With DFT-r2SCAN, we obtain for Mg3Au2In in P4/mmm an average volume per atom of 19.1 Å^3/atom.
Calculations on RuTiAl in I4mm with PBEsol+SOC yield a density of electronic states g(E) within roughly 0.2 eV on either side of the Fermi level of 0.928 states/eV per atom, a max. atomic spin moment m_s of 0.447 μ_B and a maximum on-site orbital magnetic moment (absolute value) of 0.004 μ_B.